First-principles data

Calculations on the reaction Si3H8* → SiH3SiHSiH3* + H* on Si-terminated PtSi(011) (axes b < a < c) with RPBE//rev-vdW-DF2 (remark: the reactant is unbound in this method, so this means little) yield an E_TS − E_IS, with the adsorbed reactant as initial state of 0.19 eV.
With RPBE//rev-vdW-DF2, we obtain for Co(CO)₄* → Co(CO)₃* + CO* on Co(0001) (remark: a ligand is bound by another atom than usual; it probably has a faster way to split; further bonds break past the saddle) an E_TS − E_IS, with the adsorbed reactant as initial state of 0.06 eV.